Calculated properties

compound  case  theory  remark  longitudinal sound speed along c at open circuit [km/s]
wurtzite-type Al₀.₇₅Sc₀.₂₅N with zinc substituted on 4.17% and hafnium on 4.17% of the cation sites  stress-free, one quasi-random Al32Sc12Hf2Zn2N48 cell  DFT (PBEsol)  -  8.17
Y-doped wurtzite GaN with Y on 33.3% of cation sites  (0001) film at +3% biaxial strain, one quasi-random Ga32Y16N48 cell  DFT (PBEsol)  not checked against measurements  6.28
wurtzite-type AlN with calcium substituted on 25% and hafnium on 25% of the cation sites  stress-free, one quasi-random Al24Ca12Hf12N48 cell  DFT-LDA  -  6.03
wurtzite GaN with Dy on 8.33% of the cation sites  stress-free, one quasi-random Ga44Dy4N48 cell  r2SCAN+rVV10  not checked against measurements  7.34